Calculations on an ordered monolayer of the sulfonic acid C4H10O3S (R-SO3H → RSO3* + ½ H2, R = butyl) on adsorbate-free Cu(111) surface (coverage 4.55 molecules nm⁻², 1 per surface cell) with optB88-vdW on rev-vdW-DF2 geometries (remark: not checked against measurements) yield a ΔE_rxn per molecule (vs uncoated surface + gas, negative if favourable) of -1.52 eV.

With r²SCAN+rVV10 on rev-vdW-DF2 geometries, we obtain for an ordered monolayer of the carboxylic acid C7H6O2 (R-COOH → RCOO* + H*, R = phenyl, H* on a surface anion) on clean (0001) facet of α-phase Al₂O₃ (coverage 3.41 molecules nm⁻², 2 per surface cell) (remark: not checked against measurements) a ΔE_rxn per molecule (vs uncoated surface + gas, negative if favourable) of -2.77 eV.

With r²SCAN+rVV10 on rev-vdW-DF2 geometries, we obtain for an ordered monolayer of the phosphonic acid C10H6F17O3P (R-PO(OH)2 → RPO3* + H2, R = 1H,1H,2H,2H-perfluorodecyl) on adsorbate-free W(110) surface (coverage 3.54 molecules nm⁻², 1 per surface cell) (remark: not checked against measurements) a ΔE_rxn per molecule (vs uncoated surface + gas, negative if favourable) of -4.32 eV and a work function of the bare surface of 5.02 eV.

Calculations on an ordered monolayer of the phosphonic acid C4H11O3P (R-PO(OH)2 → RPO3H* + H*, R = butyl, H* on a surface anion) on HfO₂(1̄11) (monoclinic, clean surface) (coverage 4.58 molecules nm⁻², 2 per surface cell) with rev-vdW-DF2 (remark: not checked against measurements; a proton has passed between the heads, so the equation gives their average form) yield a ΔE_rxn per molecule (vs uncoated surface + gas, negative if favourable) of -2.98 eV and a monolayer formation energy per unit area from the uncoated surface and the gas (negative if favourable) of -13.6 eV/nm².

With rev-vdW-DF2, we obtain for an ordered monolayer of the alkyne C20H38 (R-C≡CH → RCC* + ½ H2, R = octadecyl) on adsorbate-free Mo(110) surface (coverage 4.09 molecules nm⁻², 2 per surface cell) (remark: not checked against measurements) a ΔE_rxn per molecule (vs uncoated surface + gas, negative if favourable) of -4.81 eV, a monolayer formation energy per unit area from the uncoated surface and the gas (negative if favourable) of -19.7 eV/nm² and a work function of the bare surface of 4.83 eV.

With optB88-vdW on rev-vdW-DF2 geometries, we obtain for an ordered monolayer of the alcohol C10H5F17O (R-OH → RO* + H*, R = 1H,1H,2H,2H-perfluorodecyl, H* on a surface anion) on clean Cu₂O(111) (coverage 3.23 molecules nm⁻², 1 per surface cell) (remark: not checked against measurements; a non-stoichiometric surface may be more stable; protons moved, so the layer isn't quite the equation's product; includes a rearrangement of the surface) a ΔE_rxn per molecule (vs uncoated surface + gas, negative if favourable) of -2.46 eV.

Calculations on an ordered monolayer of the thiol C11H24OS (R-SH → RS* + ½ H2, R = 11-hydroxyundecyl) on adsorbate-free Ru(0001) surface (coverage 3.97 molecules nm⁻², 1 per surface cell) with optB88-vdW on rev-vdW-DF2 geometries (remark: not checked against measurements) yield a ΔE_rxn per molecule (vs uncoated surface + gas, negative if favourable) of -3.37 eV.

Calculations on an ordered monolayer of the alkyne C14H26 (R-C≡CH → RCC* + ½ H2, R = dodecyl) on clean TiN(100) (coverage 4.48 molecules nm⁻², 2 per surface cell) with optB88-vdW on rev-vdW-DF2 geometries (remark: not checked against measurements) yield a ΔE_rxn per molecule (vs uncoated surface + gas, negative if favourable) of -1.78 eV.